TiReGe (P31m), $\mathrm{Ge_{Ti}}^{0}$ defect, 27-atom supercell, referenced to the pure elements by rSCAN (remark: doubtful: it includes the strain energy of another functional's geometry) -> formation enthalpy 3.82 eV
GeSi$_{3}$C$_{3}$Sn (R3m) by PBE -> calculated band gap E$_{g}$ 0.00 eV
Ag$_{2}$AlInCl$_{8}$ (P-1) by PBE (remark: doubtful) -> m$_{h}$* (harmonic average over directions) 3.843 mₑ
LiC$_{6}$ (P6/mmm) by r2SCAN -> unit-cell parameter a 4.310 Å, unit cell dimension c 3.655 Å; vs experiment: a = 4.305, c = 3.706 Å (first-stage graphite intercalation compound)
magnesium telluride (MgTe), film, in (001) orientation,, ~12 Å thick, outermost Te replaced by S by LDA -> calculated band gap E$_{g}$ 0.96 eV
As4S3Se3 (Cm), sheet, 1 layer by PBE+D3(BJ) -> energy of cleavage 0.45 J/m^2
wurtzite indium antimonide, (10-10) surface plane, 11.9 Å thick film by SevenNet-0 (machine-learned potential) -> surface energy σ 0.29 J/m^2
Al$_{2}$Cu (P-3m1) by r2SCAN -> unit-cell parameter a 2.824 Å, unit cell dimension c 6.191 Å, density ρ 4.564 g/cc, average distance from each atom to its closest neighbor 2.554 Å, shortest interatomic contact 2.554 Å; vs experiment: Al2Cu (θ, tetragonal, I4/mcm): density = 4.34 g/cm³
HfReS$_{2}$Se$_{2}$ (P-6m2), $\mathrm{As_{S}}$ defect, 1/8 substitution by PBE+D3(BJ) -> DOS within ~0.4 eV of E$_{F}$ 0.411 states/eV per atom
zincblende indium phosphide (F-43m), (110) surface plane, 8.3 Å thick film by HSE06@PBE -> ionization potential (IP) 5.62 eV; vs experiment: ionisation energy = 5.69 eV (zincblende, (110) face, 300 K, photoemission)
NaLiGeTeO$_{6}$ (R3) by PBEsol -> C44 16.19 GPa, frequency of the highest optical mode at Γ in the computed cell 693.3 1/cm, excess enthalpy over a mechanical mixture of R3 Na$_{2}$GeTeO$_{6}$ and R3 Li$_{2}$GeTeO$_{6}$ 10.37 meV/atom, Poisson's ratio (Hill) 0.227, polycrystalline P-wave velocity 4.608 km s⁻¹, transverse elastic wave velocity in the polycrystal 2.738 km s⁻¹
Al5P3As2 (R3m), (11-20) surface, 3.9 Å film by HSE06 -> electron affinity 3.51 eV
tetragonal rutile vanadium dioxide, (100) surface plane, 11.3 Å thick film by LDA -> net magnetic moment μ 0.31 μ_B/atom
α-mercuric iodide (P4$_{2}$/nmc), isolated sheet, 3 layers thick by PBE+D3(BJ) -> conduction-band effective mass 0.24 mₑ
Bi8Te5Se (P2/m) by PET-OMAD-S+D3(BJ) (machine-learned potential) -> Θ$_{D}$ (elastic) 143.3 K
TaSiC2 (P63mc), (10-10) surface, 13.9 Å film by PBEsol -> electron work function 3.81 eV